Simulation summary

bare non-crystalline InGaZnO4, surface Ga atom (bonded to 3 O, and to N of the adsorbate; 1.9 Å below the adsorbate-free surface's top heavy atom) beside reacted Ti(NMe2)4 (split into C6H18N3Ti (on O and Zn) and C2H6N (on Ga)), coverage 0.86 per nm² by PBEsol ΔSCF on r²SCAN+rVV10 geometries (remark: its lab check passed, but had no case like this; one small patch, and a learned potential made the glass; other products may be lower) → Ga 2p3/2 binding energy shift relative to the substrate peak -0.22 eV